1. hexagonal Y2AuAlO5 (P-6m2, no. 187): DFT (r2SCAN) average volume per atom 14 Å^3/atom
2. monoclinic HgZn2Te3 (Cc, no. 9): r²SCAN+rVV10 average volume per atom 30 Å^3/atom